* additional Br atom in a-TiSi, mean of per-cell values, equilibrium occupation probability of 0.5 for the minimum-energy site, ideal gaseous Br$_{2}$: PBEsol on rescaled r²SCAN geometries (remark: not checked against measurements; a site's energy may be too low, if the glass itself settled; a most stable site has a host atom moved to another place, and a lower one may have been missed; a learned potential made the glass) lg(p$_{gas}$/bar) at 25 °C 13.5, lg(p$_{gas}$/bar) at 100 °C 12.7, lg(p$_{gas}$/bar) at 400 °C 11.2
* additional N atom in a-W$_{2}$C, mean of per-cell values, equilibrium occupation probability of 0.5 for the minimum-energy site, ideal gaseous N$_{2}$: r2SCAN (remark: not checked against measurements; a most stable site has a host atom moved to another place, and a lower one may have been missed; a learned potential made the glass) lg(p$_{gas}$/bar) at 25 °C -30.8, lg(p$_{gas}$/bar) at 100 °C -22.7, lg(p$_{gas}$/bar) at 400 °C -8.5